When Hf3Zr2CN4 (space group R3m) is calculated with MACE-MPA-0 (machine-learned potential), the incompressibility is 263 GPa.

When Pt$_5$AgCu$_3$Al$_3$ (space group P2/m) is calculated with EAM (force field) (remark: doubtful: it relaxed to a cell whose proportions differ from the given one's by over 8%), the incompressibility is 185 GPa.

When FeS$_2$ (space group Pnnm) (keeping the FeSe$_2$ lattice) is calculated with PBEsol, the incompressibility is 53 GPa. As measured, unstrained FeS2 (pyrite, Pa-3) has a bulk modulus of 147.4 GPa.

When Hf$_3$MoC$_4$ (space group Pm-3m) is calculated with MACE-MPA-0 (machine-learned potential), the incompressibility is 312 GPa.

We ran MACE-MPA-0 (machine-learned potential) on HfZr2Nb2O10 (space group R-3m) and found that its incompressibility is 258 GPa.

We ran MACE-MPA-0 (machine-learned potential) on TaGeC$_2$ (space group P3m1) (P3m1 atomic arrangement with 38% mixed pairs) and found that its incompressibility is 171 GPa.

We ran PET-OMat-S (machine-learned potential) on InAl$_2$NP$_2$ (space group I-4m2) and found that its incompressibility is 92 GPa.

When Pd$_2$Ni$_3$ (space group R-3m) is calculated with EAM (force field), the incompressibility is 147 GPa.

When SrMg$_2$Bi$_2$ (space group P-3m1) is calculated with PBE, the incompressibility is 33 GPa.

We ran r2SCAN on Cu and found that its incompressibility is 164 GPa. Experiment gives Cu (Fm-3m) a bulk modulus of 140 GPa (293 K, soft).

We ran PET-OMat-S (machine-learned potential) on SrLi$_2$Ga (space group R-3m) and found that its incompressibility is 20 GPa.

We ran r2SCAN on Al$_3$InN$_4$ (space group Pm-3m) and found that its incompressibility is 245 GPa.

We ran SevenNet-l3i5 (machine-learned potential) on CoNi$_3$Ge$_2$Si$_2$ (space group Pm) and found that its incompressibility is 160 GPa.

When La$_3$GdO$_6$ (space group P3m1) is calculated with MACE-MPA-0 (machine-learned potential), the incompressibility is 113 GPa.

When NbW$_3$Se$_8$ (space group P-6m2) is calculated with rVV10, the incompressibility is 51 GPa.

We ran WC on α-Sn (space group Fd-3m) and found that its incompressibility is 43 GPa. When it is measured, the bulk modulus is 42.5 GPa (semiconducting form).